Calculated properties

In<sub>2</sub>AlGa<sub>3</sub>N<sub>2</sub>As<sub>4</sub> [P1, No. 1] / PET-OMat-S (machine-learned potential) / volume per atom 20.5 Å³ per atom
RaSr2Cd6As6 [P-31m] / HSE / volume per atom 27.0 Å³ per atom
Mg6Cd2Zn4Te9S3 [Pm] / GGA-PBEsol / volume per atom 29.0 Å³ per atom
Y2Au2ZnHg2 [Cm] / GGA-PBEsol / volume per atom 20.9 Å³ per atom
SiGe<sub>3</sub>O<sub>8</sub> [P-4, No. 81] / r²SCAN / volume per atom 15.7 Å³ per atom
Fe9Mo3Co2 [Amm2] / MACE-MPA-0 (machine-learned potential) / volume per atom 12.4 Å³ per atom
W<sub>4</sub>Te<sub>3</sub>S<sub>5</sub> [Pm, No. 6] / rVV10 / volume per atom 22.1 Å³ per atom
Ti<sub>2</sub>TaNbRu<sub>2</sub>Al<sub>10</sub> [I4/mmm, No. 139] / PBEsol+SOC / volume per atom 15.1 Å³ per atom